Calculated properties

## α-Al$_2$O$_3$, complex formed by a substitutional silicon impurity at the aluminum site and interstitial hydrogen (Si$_\text{Al}$–H$_\text{i}$), charge state 0
DFT (r2SCAN) results
Bader charge on a single Al atom at 2.9 Å from the defect centre: 2.51 e
Bader charge on a single Al atom at 3.0 Å from the defect centre: 2.51 e
Bader charge on a single Al atom at 3.1 Å from the defect centre: 2.51 e
q$_{Bader}$(Al) averaged over 2 atoms 3.2 Å from the defect center: 2.51 e
Bader charge on a single Al atom at 3.3 Å from the defect centre: 2.51 e
Bader charge on a single O atom at 4.2 Å from the defect centre: -1.66 e